Q: What does HSE06 hybrid DFT give for Hf3C2O (P-3m1)?
A: The calculated band gap Eg is 0.00 eV.